Simulation summary

- HfS₄Ti in P3̄m1, substitutional As on the S site (next to 3 Ti), site fraction 1/16: HSE06 hybrid DFT (remark: doubtful: the step to a band edge, which was taken from another method's bands, may not hold here) calculated electronic gap between occupied and empty levels 0.000 eV
- B₂NP(112̄0) surface in R3m, slab thickness = 8.7 Å: DFT (PBEsol) ionization potential (IP) 4.81 eV